{"formula": "hydroxylated α-cristobalite SiO2(101) (single silanols, 4.9 OH/nm²)", "case": "band of the symmetric N-H stretch of NH2 bonded to N and Ru (one mode per cell) at the reacting site after the step O-Ru(EtCp)* + N2H4 → O-Ru(NHNH2)* + EtCpH (earlier: Ru(EtCp)(dmpd) binds at O-H and loses dmpd as Hdmpd; dmpd = 2,4-dimethylpentadienyl), 1.6 nm² cell", "xc": "rev-vdW-DF2", "remark": "the product may have lower forms", "mean length of the stretching bonds [Å]": 1.028}